{"compound": "Sn5 cluster on Ir(111)", "system": "lowest-lying isomer found, unreacted with the support", "method": "PBEsol", "remark": "the same calculation in r2SCAN+rVV10 missed its lab check; the program warned about an electronic state", "E_bind per atom, free-atom reference (positive = stable) [eV]": 5.01}
{"compound": "2-atom Re nanocluster on the (101) face of α-cristobalite SiO2 carrying 2.4 Me3SiO groups/nm² and 2.4 OH groups/nm²", "system": "lowest-lying isomer found, unreacted with the support", "method": "HSE06+D3(BJ)//r²SCAN+rVV10", "remark": "the same calculation in r2SCAN+rVV10 missed its lab check; may include a change of the surface itself; an atom lies within the surface; rests on an intact structure that is metastable against reacting with the surface", "E_bind per atom, free-atom reference (positive = stable) [eV]": 1.87}
{"compound": "Mn_6/Si(100)-p(2×2), clean, asymmetric dimers", "system": "lowest-lying isomer found, unreacted with the support", "method": "r²SCAN+rVV10", "remark": "this method missed its lab check; an atom lies within the surface; the flat form isn't level", "E_bind per atom, free-atom reference (positive = stable) [eV]": 3.27, "fragmentation energy into adsorbed clusters of 3 and 3 atoms [eV]": 0.76}
{"compound": "Sn_5 on Ru(0001) with 1 ML of H in fcc hollows", "system": "lowest-lying isomer found, unreacted with the support", "method": "PBEsol", "remark": "the same calculation in r2SCAN+rVV10 missed its lab check; the program warned about an electronic state", "E_bind per atom, free-atom reference (positive = stable) [eV]": 3.82}
{"compound": "a 4-atom Sn cluster on bare wurtzite ZnO(10-10)", "system": "lowest form found, unreacted with the surface", "method": "r²SCAN+rVV10", "remark": "this method missed its lab check", "E_bind per atom, free-atom reference (positive = stable) [eV]": 3.25, "fragmentation energy into adsorbed clusters of 2 and 2 atoms [eV]": 1.27}
{"compound": "a 2-atom Sb cluster on bare Ge(100), with buckled dimers (p(2×2))", "system": "lowest form found, unreacted with the surface", "method": "PBEsol", "remark": "the same calculation in r2SCAN+rVV10 missed its lab check", "E_bind per atom, free-atom reference (positive = stable) [eV]": 3.47}
{"compound": "supported Mg_4 cluster on bare β-phase Si3N4(0001)", "system": "lowest-lying isomer found, unreacted with the support", "method": "HSE06+D3(BJ)//r²SCAN+rVV10", "remark": "the same calculation in r2SCAN+rVV10 missed its lab check; the surface is metastable, as it has a lower form", "E_bind per atom, free-atom reference (positive = stable) [eV]": 3.44, "fragmentation energy into adsorbed clusters of 2 and 2 atoms [eV]": -0.09}
{"compound": "a 2-atom Sb cluster on TiN(111), with a full layer of F in the places of the next N", "system": "lowest form found, unreacted with the surface", "method": "RPBE", "remark": "the same calculation in r2SCAN+rVV10 missed its lab check; a cluster changed between flat and heaped in this method; an idealized termination", "E_bind per atom, free-atom reference (positive = stable) [eV]": 1.43}
{"compound": "a 4-atom Pd cluster on a free monolayer of MoS2, with one top S in 16 missing", "system": "lowest form found, unreacted with the surface", "method": "HSE06+D3(BJ)//r²SCAN+rVV10", "remark": "the same calculation in r2SCAN+rVV10 missed its lab check; the flat form isn't level", "E_bind per atom, free-atom reference (positive = stable) [eV]": 2.98}